First-principles data

[scalar-relativistic CCSD(T)] neutral Ar atom interacting with a neutral Fe atom in vacuum, lowest electronic state found, relative to the separate atoms (remark: not checked against measurements): E_int at R = 0.2 Å = 8924.1 eV, E_int at R = 0.25 Å = 5584.8 eV, E_int at R = 0.3 Å = 3649.5 eV, E_int at R = 0.35 Å = 2454.7 eV, E_int at R = 0.4 Å = 1703.3 eV, E_int at R = 0.45 Å = 1224.5 eV
[rev-vdW-DF2] Zn(iPr-amd) adsorbed on Cu(111), iPr-amd: N,N'-diisopropylacetamidinate (remark: this method missed its lab check): formation energy (reference phases: Zn(s), CH4(g), NH3(g), H2(g)) = 5.65 eV
[PBEsol + Landauer transport] P-doped Σ7 (321)[-111] symmetric tilt grain boundary of fcc Rh, interstitial, 3.7 solute atoms per nm² (remark: the same calculation in r2SCAN missed its lab check on pure metals' clean boundaries; may not be converged): RA_doped − RA_clean = -0.011 fΩ m², specific resistance (resistance × area) = 0.496 fΩ m², mean electron reflectivity = 53.2 %, area-normalised Landauer conductance, G/A = 1.073 ×10¹⁵ S/m²
[DFT (r2SCAN)] amorphous In-Ga-Zn oxide (In:Ga:Zn = 1:1:2), O atom (neighbours Ga at 1.88 Å (which has 4 O), Zn at 2.06 Å (4 O), In at 2.11 Å (5 O); 2.51 Å from the defect) at an O vacancy holding two H (charge +1; as two H on metals; the missing O was bonded to 1 Ga and 2 Zn; nearest metals Ga at 1.9 Å, Zn at 2.0 Å, Zn at 2.2 Å, Zn at 3.2 Å and Ga at 3.3 Å) (remark: a learned potential made the glass; the structure isn't a minimum in HSE06; this form is never the stable one in HSE06): integrated s spin density within the atom's PAW sphere = 0.002 electrons, atomic p spin population (PAW sphere) = 0.072 electrons